* HfNiSi in #62, structure optimized with r2SCAN, axes chosen so that c > a > b: LAK ballistic conductance per area (across the (001) plane) 0.0557 ×10¹⁵ S/m², ballistic conductance per area (across the (100) plane) 0.0500 ×10¹⁵ S/m², ballistic conductance per area (across the (010) plane) 0.0693 ×10¹⁵ S/m², ballistic conductance per area (across the (110) plane) 0.0666 ×10¹⁵ S/m², ballistic conductance per area (across the (101) plane) 0.0561 ×10¹⁵ S/m², ballistic conductance per area (across the (011) plane) 0.0672 ×10¹⁵ S/m²
* B33 ZrAl: r2SCAN + SOC (remark: not checked against measurements) ballistic conductance per area (across the (111) plane) 0.700 ×10¹⁵ S/m², ballistic conductance per area (mean over all planes) 0.575 ×10¹⁵ S/m²
* Lu$_3$Cu$_4$Si$_4$ in #71, r2SCAN-optimized geometry with lattice parameters a < b < c: HSE06 hybrid DFT ballistic conductance per area (across the (111) plane) 0.309 ×10¹⁵ S/m²
* A15 Mo$_3$Ir: RPBE (remark: not checked against measurements; the lattice has imaginary phonons at 295 K in one or more functionals) ballistic conductance per area (across the (001) plane) 0.788 ×10¹⁵ S/m², ballistic conductance per area (across the (110) plane) 0.867 ×10¹⁵ S/m², ballistic conductance per area (across the (111) plane) 0.920 ×10¹⁵ S/m², ballistic conductance per area (mean over all planes) 0.868 ×10¹⁵ S/m²
* fluorite-type AuGa$_2$: r2SCAN meta-GGA (remark: not checked against measurements) ballistic conductance per area (across the (001) plane) 0.696 ×10¹⁵ S/m², ballistic conductance per area (across the (110) plane) 0.707 ×10¹⁵ S/m², ballistic conductance per area (across the (111) plane) 0.733 ×10¹⁵ S/m², ballistic conductance per area (mean over all planes) 0.713 ×10¹⁵ S/m²
* Cs in Fm-3m, r2SCAN structure: r2SCAN meta-GGA ballistic conductance per area (across the (001) plane) 0.236 ×10¹⁵ S/m², ballistic conductance per area (across the (110) plane) 0.241 ×10¹⁵ S/m², ballistic conductance per area (across the (111) plane) 0.234 ×10¹⁵ S/m²
* LuPdGa in #62, structure optimized with r2SCAN, axes chosen so that c > a > b: r2SCAN meta-GGA ballistic conductance per area (across the (001) plane) 0.398 ×10¹⁵ S/m², ballistic conductance per area (across the (100) plane) 0.599 ×10¹⁵ S/m², ballistic conductance per area (across the (010) plane) 0.563 ×10¹⁵ S/m², ballistic conductance per area (across the (110) plane) 0.610 ×10¹⁵ S/m², ballistic conductance per area (across the (101) plane) 0.548 ×10¹⁵ S/m², ballistic conductance per area (across the (011) plane) 0.529 ×10¹⁵ S/m²
* Y3Cu4Si4 in Immm, r2SCAN structure, axes a < b < c: HSE06 hybrid DFT ballistic conductance per area (across the (111) plane) 0.288 ×10¹⁵ S/m²